DFT results

At the r2SCAN meta-GGA level, silver aluminum sulfide in P42/m shows a formation energy of -0.83 eV/atom.

At the r2SCAN+rVV10 level, RuSn4 in P3121 shows a formation energy of -0.11 eV/atom.

According to SCAN+rVV10, RbLiPtF6 in P-31m (remark: doubtful: it includes the strain energy of another functional's geometry) has a formation energy of -1.79 eV/atom.

At the SevenNet-0 (machine-learned potential) level, PdNb2Se6 in C2/m (remark: doubtful: it includes the strain energy of another functional's geometry) shows a formation energy of -0.60 eV/atom.

At the PET-MAD-S 1.6 (machine-learned potential) level, Li4Au3Sb in I4/mmm shows a formation energy of -0.54 eV/atom.

At the r2SCAN meta-GGA level, Hg2MgSSe2 in P-3m1 shows a formation energy of -0.48 eV/atom.

At the r2SCAN meta-GGA level, CsMoSeO6 in P312 shows a formation energy of -1.51 eV/atom.

According to TPSS, ordered Ba0.25Ca0.75O in Cmmm (remark: doubtful: it includes the strain energy of another functional's geometry) has a formation energy of -2.82 eV/atom.

At the HSE06 hybrid DFT level, K2MnBr4 in I4/mmm (remark: not the ground state) shows a formation energy of -1.67 eV/atom.

According to DFT-LDA, GaBN2 in C2/m (remark: doubtful: it includes the strain energy of another functional's geometry) has a formation energy of -0.71 eV/atom.

At the PET-MAD-S 1.6 (machine-learned potential) level, ScVSb in I4/mmm shows a formation energy of -0.60 eV/atom.

At the vdW-DF-cx level, V3Al in Cmcm (remark: doubtful: it includes the strain energy of another functional's geometry) shows a formation energy of -0.14 eV/atom.

At the HSE06 hybrid DFT level, NbCu3Al in Cmcm shows a formation energy of -0.06 eV/atom.

According to PET-OMat-S (machine-learned potential), MnFe2Pt2Ni in P4/mmm (remark: not the ground state) has a formation energy of -0.18 eV/atom.

At the GGA-PBEsol level, RuCuAl in Imma shows a formation energy of -0.10 eV/atom.

According to GGA-PBEsol, Rb2GeSe2O8 in R-3m has a formation energy of -1.14 eV/atom.

At the HSE06 hybrid DFT level, K2PdHg2Cl8 in C2/m shows a formation energy of -1.15 eV/atom.

According to PBEsol+D3, CdZn2O3 in P3m1 (remark: doubtful: it includes the strain energy of another functional's geometry) has a formation energy of -1.32 eV/atom.

According to vdW-DF3-opt1, PtCu in Pmmn (remark: doubtful: it includes the strain energy of another functional's geometry) has a formation energy of -0.08 eV/atom.

According to MACE-MPA-0 (machine-learned potential), BaNiGe2 in R-3m has a formation energy of -0.48 eV/atom.

At the PBEsol+D3(BJ) level, MgCdZn2O4 in P3m1 (remark: doubtful: it includes the strain energy of another functional's geometry) shows a formation energy of -1.62 eV/atom.

According to r2SCAN-L, LaYO3 in Imma has a formation energy of -3.66 eV/atom.

At the GGA-PBEsol level, La2Ni2SnSiC2 in P4mm shows a formation energy of -0.28 eV/atom.

At the GGA-PBEsol level, Ag2Tl in Cmcm shows a formation energy of 0.08 eV/atom.

According to DFT-LDA, CrIn12 in Im-3 (remark: not the ground state; doubtful: it includes the strain energy of another functional's geometry) has a formation energy of 0.09 eV/atom.

According to LAK, Nb2Zr2CN3 in R-3m has a formation energy of -1.25 eV/atom.

At the GGA-PBEsol level, BeHg3Se3Te in Amm2 shows a formation energy of -0.20 eV/atom.

According to PET-OMAD-S (machine-learned potential), LiIn2Te3I in Cm has a formation energy of -0.53 eV/atom.

According to PET-MAD-S 1.6 (machine-learned potential), BaAg2 in Cmmm has a formation energy of -0.29 eV/atom.

According to r2SCAN meta-GGA, CaSnNb2O8 in I-4m2 has a formation energy of -2.57 eV/atom.

At the vdW-DF3-opt2 level, BiSbSTe2 in Cm (remark: doubtful: it includes the strain energy of another functional's geometry) shows a formation energy of 0.00 eV/atom.

According to r2SCAN meta-GGA, V2WCr2 in R-3m has a formation energy of 0.07 eV/atom.